DFT results

| compound | symmetry | system | method | remark | highest zone-center phonon [cm⁻¹] |
|---|---|---|---|---|---|
| Ba1 H3 I1 Sr1 | C2/m | - | DFT (PBEsol) | without LO-TO splitting | 959 |
| Ag3 Cd1 Pt6 | Pm | - | DFT (r2SCAN) | without LO-TO splitting | 207 |
| Hf3TiC4 | Cmmm | - | MACE-MPA-0 (machine-learned potential) | without LO-TO splitting | 729 |
| KCO₂H | Cmcm | - | DFT (r2SCAN) | without LO-TO splitting | 2932 |
| TaAlAg4 | F-43m | - | MACE-MPA-0 (machine-learned potential) | without LO-TO splitting | 283 |
| Co7 Ti1 | Fm-3m | on the lattice of TiRh7 | MACE-MPA-0 (machine-learned potential) | without LO-TO splitting | 148 |
| Al1 B1 Ga2 N4 | P-42m | - | DFT (PBEsol) | without LO-TO splitting | 752 |
| Na3CdH5 | I4/mcm | - | DFT (PBEsol) | without LO-TO splitting | 1574 |
| Bi1 In2 Ni1 Sn1 | P3m1 | - | DFT (PBEsol) | without LO-TO splitting | 191 |
| Hf2ZrPb3 | Cmmm | - | hybrid DFT (HSE06) | without LO-TO splitting | 200 |
| orthorhombic NiGe | Pnma | +0.8% biaxial strain in the (010) plane | DFT (r2SCAN) | without LO-TO splitting | 275 |
| KLa2NbO6 | C2/m | +3% biaxial strain in the (010) plane | hybrid DFT (HSE06) | without LO-TO splitting | 794 |